Sn(NMe2)4 adsorbed on bare Ti(0001), coverage 0.84 per nm², reacted: split into SnC2H6N (on Ti), C2H5N (on Ti), 3 × H (on Ti), C2H6N (on Ti) and C2H4N (on Ti), 3 Sn-N and 3 C-H bonds opened by r2SCAN+rVV10 (remark: may include a change of the slab's magnetic state; the slab's magnetism is unchecked; the slab's magnetism is probably much exaggerated; some Bader basins are ill defined) → net Bader charge on the adsorbate's original atoms -6.45 e